Computed values

| crystal | symmetry | theory | remark | result |
|---|---|---|---|---|
| manganese(III) chloride (MnCl₃) | #148 | r2SCAN meta-GGA | - | largest spin moment on one atom 3.799 μB |
| Ge₂IrPt₃Si₂ | #6 | PET-MAD-S 1.6 (machine-learned potential) | - | volume 15.5 Å³/atom |
| Ta2Nb3P5 | Amm2 | r2SCAN meta-GGA | doubtful: it includes the strain energy of another functional's geometry | formation energy -1.06 eV/atom |
| barium titanium tin oxide (BaTi₂SnO₆) | #225 | WC | - | calculated band gap 1.43 eV |